Computed values

Formula  Symmetry  Case  Theory  Work function [eV]
monoclinic BiSn2Ir3VTaZr  Cm  (010)-oriented surface  DFT (r2SCAN)  4.37
tetragonal Co2FeHf  P4/mmm  (111)-oriented surface  DFT (r2SCAN)  3.66